First-principles data

r2SCAN+rVV10 run on 1T-MoS2(01-11) slab (remark: perhaps lowered by a distortion) finished: surface energy = 0.30 J/m2